DFT results

Formula, Space group, Functional, Bare intraband plasma frequency ħω_p [eV], Minimum Drude plasma frequency over polarization directions [eV], ħω of the lowest plasmon [eV], Solar absorptance of an opaque sample [%], Visible light transmittance of a 10 nm film [%], Width of the photon-energy range with hyperbolic dispersion [eV]
Sr2ScRh4Sb3, P-4m2, r²SCAN, 2.73, 2.59, 13.73, 50, 34, 0.00